Simulation summary

We ran HSE06 on Cs2WO2S2 (C2/c) (-0.75% biaxial strain in the (001) plane) and found that its calculated band gap is 3.7 eV.
We ran HSE06 on Rb3K3TeS2Se3 (R3, No. 146) and found that its calculated band gap is 1.8 eV.
When SrEuAu2P2 (Imm2, No. 44) is calculated with LDA+U, the calculated band gap is 0.0 eV.
We ran LDA on SnPb2SiO8 (P2/m, No. 10) (remark: doubtful: the gap is so narrow that the bands may be crossed or inverted) and found that its calculated band gap is 0.1 eV.
When Cu2CoCrO4 (C2/m, No. 12) (biaxial ε∥ = -1.2%, (001) plane) is calculated with HSE06, the calculated band gap is 2.7 eV.
We ran HSE06 on Na3Cu2AuC6 (C2/m, No. 12) and found that its calculated band gap is 2.1 eV.
When Ba3Sb2O8 (R-3m) (on the lattice of Ba3As2O8) is calculated with r²SCAN, the calculated band gap is 3.8 eV.
We ran r2SCAN+SOC on MgRuPtAl (F-43m, No. 216) and found that its calculated band gap is 0.0 eV.